{"compound": "C4Nb3ScY", "space_group": "Cm", "method": "DFT-PBEsol", "density of states N(E) averaged over approximately E_F ± 0.2 eV [states/eV per atom]": 0.350}
{"compound": "PbMg2Cl6", "space_group": "P-31m", "method": "TASK", "CBM effective mass [mₑ]": 0.93}